DFT results

ωB97M-V//ωB97X-D3(BJ) gives the gas-phase dissociation CoCp(NCMe)⁻ → CoCp⁻ + MeCN (NCMe: acetonitrile) (remark: not checked against measurements; the ion may have a lower form; a structure keeps a stray imaginary mode) a dissociation energy at 0 K of 1.53 eV.
ωB97M-V//ωB97X-D3(BJ) gives the gas-phase dissociation NbCl5(py)⁻ → NbCl5⁻ + pyridine (py: pyridine) (remark: not checked against measurements) a dissociation energy at 0 K of 0.80 eV.
ωB97M-V//ωB97X-D3(BJ) predicts that the gas-phase dissociation TeMe(NHtBu)⁻ → Te(NHtBu)⁻ + CH3 (remark: not checked against measurements) has a dissociation energy at 0 K of 0.61 eV.
ωB97M-V//ωB97X-D3(BJ) gives the gas-phase dissociation Mg(NH2)(NHtBu)⁻ → Mg(NHtBu) + NH2⁻ (remark: not checked against measurements) a dissociation energy at 0 K of 3.15 eV.
ωB97M-V//ωB97X-D3(BJ) predicts that the gas-phase dissociation Cu(acac)(PMe3)⁺ → Cu(acac) + PMe3⁺ (acac: acetylacetonato) (remark: not checked against measurements; the double hybrid and the other functionals disagree) has a dissociation energy at 0 K of 2.90 eV.
ωB97M-V//ωB97X-D3(BJ) predicts that the gas-phase dissociation NbF5(py)⁺ → NbF5 + pyridine⁺ (py: pyridine) (remark: not checked against measurements) has a dissociation energy at 0 K of 0.24 eV.
ωB97M-V//ωB97X-D3(BJ) predicts that the gas-phase dissociation AlMe2(iPr-amd)⁺ → AlMe2 + iPr-amd⁺ (rearranged) (iPr-amd: N,N'-diisopropylacetamidinato) (remark: not checked against measurements) has a dissociation energy at 0 K of 3.33 eV.
ωB97M-V//ωB97X-D3(BJ) predicts that the gas-phase dissociation Co(MeCp)(chd)⁺ → Co(chd)⁺ + MeCp (chd: 1,3-cyclohexadiene) (remark: not checked against measurements; the double hybrid and the other functionals disagree) has a dissociation energy at 0 K of 3.55 eV.
ωB97M-V//ωB97X-D3(BJ) gives the gas-phase dissociation Ru(CO)4(py)⁺ → Ru(CO)4⁺ + pyridine (py: pyridine) (remark: not checked against measurements; far from the other functionals) a dissociation energy at 0 K of 1.82 eV.
ωB97M-V//ωB97X-D3(BJ) predicts that the gas-phase dissociation Co(C2Me2)(CO)2(NO)⁻ → Co(C2Me2)(CO)(NO)⁻ + CO (C2Me2: 2-butyne) (remark: not checked against measurements; the double hybrid and the other functionals disagree; spin-contaminated) has a dissociation energy at 0 K of 0.83 eV.
ωB97M-V//ωB97X-D3(BJ) gives the gas-phase dissociation S(NEt2)2⁺ → S(NEt2)⁺ + NEt2 (remark: not checked against measurements) a dissociation energy at 0 K of 2.47 eV.
ωB97M-V//ωB97X-D3(BJ) predicts that SnCl4(PH3)⁻(g, loose complex) → SnCl3(PH3)⁻(g, loose complex) + Cl(g) (remark: not checked against measurements) has a dissociation energy at 0 K of 1.86 eV.
ωB97M-V//ωB97X-D3(BJ) gives the gas-phase dissociation Ti(OMe)4(AsH3)⁺ (in loosely held pieces) → Ti(OMe)4⁺ + AsH3 (remark: not checked against measurements) a dissociation energy at 0 K of 1.79 eV.
ωB97M-V//ωB97X-D3(BJ) predicts that the gas-phase dissociation Zr(OMe)4(NCMe)⁺ → Zr(OMe)3(NCMe)⁺ + OCH3 (NCMe: acetonitrile) (remark: not checked against measurements) has a dissociation energy at 0 K of 0.90 eV.
ωB97M-V//ωB97X-D3(BJ) gives the gas-phase dissociation SbCl3(NHMe2)⁻ → SbCl2(NHMe2) + Cl⁻ (remark: not checked against measurements) a dissociation energy at 0 K of 1.50 eV.
ωB97M-V//ωB97X-D3(BJ) gives the gas-phase dissociation Zr(vinyl)(NMe2)3⁺ (rearranged) → Zr(vinyl)(NMe2)2⁺ + NMe2 (remark: not checked against measurements) a dissociation energy at 0 K of 2.16 eV.
ωB97M-V//ωB97X-D3(BJ) gives the gas-phase dissociation Hf(OMe)4(py)⁺ → Hf(OMe)3(py) + OCH3⁺ (rearranged) (py: pyridine) (remark: not checked against measurements) a dissociation energy at 0 K of 3.60 eV.
ωB97M-V//ωB97X-D3(BJ) predicts that the gas-phase dissociation ZrCl4(NCMe)⁻ (rearranged) → ZrCl4⁻ + MeCN (NCMe: acetonitrile) (remark: not checked against measurements; the ion may have a lower form) has a dissociation energy at 0 K of 0.45 eV.
ωB97M-V//ωB97X-D3(BJ) gives the unimolecular decomposition of the isolated, weakly bound TiCl4(PH3)⁻ complex to TiCl4⁻ and PH3 (remark: not checked against measurements; unsure, as CCSD(T) disagrees) a dissociation energy at 0 K of 0.13 eV.
ωB97M-V//ωB97X-D3(BJ) gives the gas-phase dissociation Cu(acac)(py)⁻ → Cu(py) + acac⁻ (acac: acetylacetonato, py: pyridine) (remark: not checked against measurements) a dissociation energy at 0 K of 1.81 eV.
ωB97M-V//ωB97X-D3(BJ) gives the gas-phase dissociation Ni(CO)2(NCMe)⁺ (rearranged) → Ni(CO)2⁺ + MeCN (NCMe: acetonitrile) (remark: not checked against measurements; unsure, as CCSD(T) disagrees; the double hybrid and the other functionals disagree) a dissociation energy at 0 K of 1.94 eV.
ωB97M-V//ωB97X-D3(BJ) gives the gas-phase dissociation Mo(C2Me2)(CO)5⁻ (in loosely held pieces) → Mo(CO)5⁻ + MeC≡CMe (C2Me2: 2-butyne) (remark: not checked against measurements) a dissociation energy at 0 K of 0.08 eV.
ωB97M-V//ωB97X-D3(BJ) predicts that bond cleavage in isolated Sb(NCO)3⁻ giving Sb(NCO)2⁻ + NCO (remark: not checked against measurements) has a dissociation energy at 0 K of 3.15 eV.
ωB97M-V//ωB97X-D3(BJ) predicts that the gas-phase dissociation Mo(CO)5(SMe2)⁻ (in loosely held pieces) → Mo(CO)5⁻ + Me2S (remark: not checked against measurements) has a dissociation energy at 0 K of 0.22 eV.
ωB97M-V//ωB97X-D3(BJ) gives the gas-phase dissociation TeMe(OtBu)⁻ → TeMe + OtBu⁻ (remark: not checked against measurements) a dissociation energy at 0 K of 0.92 eV.
ωB97M-V//ωB97X-D3(BJ) predicts that the gas-phase dissociation Pt(CO)3(PMe3)⁺ → Pt(CO)2(PMe3)⁺ + CO (remark: not checked against measurements) has a dissociation energy at 0 K of 0.54 eV.
ωB97M-V//ωB97X-D3(BJ) gives the gas-phase dissociation Mg(OH)(acac)⁺ → Mg(OH)⁺ + acac (acac: acetylacetonato) (remark: not checked against measurements) a dissociation energy at 0 K of 4.02 eV.
ωB97M-V//ωB97X-D3(BJ) gives the gas-phase dissociation SbMe2(OiPr)⁺ → SbMe(OiPr) + CH3⁺ (remark: not checked against measurements) a dissociation energy at 0 K of 4.25 eV.
ωB97M-V//ωB97X-D3(BJ) predicts that the gas-phase dissociation AsCl2(hmds)⁺ → AsCl(hmds)⁺ + Cl (hmds: bis(trimethylsilyl)amido) (remark: not checked against measurements) has a dissociation energy at 0 K of 1.36 eV.
ωB97M-V//ωB97X-D3(BJ) gives the gas-phase dissociation Hf(NMe2)3(O2CH)⁻ → Hf(NMe2)2(O2CH)⁻ + NMe2 (remark: not checked against measurements; the ion is at best metastable) a dissociation energy at 0 K of 3.69 eV.
ωB97M-V//ωB97X-D3(BJ) predicts that the gas-phase dissociation Y(NH2)(OEt)2⁻ → Y(OEt)2 + NH2⁻ (remark: not checked against measurements) has a dissociation energy at 0 K of 3.71 eV.
ωB97M-V//ωB97X-D3(BJ) gives the gas-phase dissociation NbCl5(py)⁺ → NbCl5⁺ + pyridine (py: pyridine) (remark: not checked against measurements) a dissociation energy at 0 K of 1.95 eV.